a-SiO2 with an areal fluorine density of 4.1×10¹⁴ cm⁻², etch step (*O)2SiF2 + Cl(g) → (*O)SiClF2 + *O• (Cl• breaking the Si-O back bond, from the Si side), Si site with initial d(Si–F) = 1.56, 1.58 Å and d(Si–O) = 1.60, 1.61 Å, 1.45 nm² supercell by HSE06-D3(BJ)//r2SCAN+rVV10 with a CCSD(T) cluster correction (remark: not checked against measurements; one patch of a glass that a learned potential made; one site of one small amorphous model; the surface is metastable, as it has a lower form; without the halogen atom's spin-orbit coupling) -> adsorption energy before reaction (negative if bound) -0.17 eV, reaction energy (from the separated reactants to the product) 1.48 eV